Computed values

ordered Mg0.5Zn0.5O (space group Pmc2_1, No. 26), Ni replacing Mg, ordered alloy
functional: r²SCAN
Bader charge of the Ni atom in charge state +1: 1.48 e
Bader charge of the Ni atom in charge state 0: 1.23 e

Al8SbAs7 (space group F-43m), Ni on Al's site, an ordered alloy, on the 16e site with 3 As + 1 Sb neighbours at a mean 2.49 Å
functional: r²SCAN
Bader charge of the Ni atom in charge state -1: 0.30 e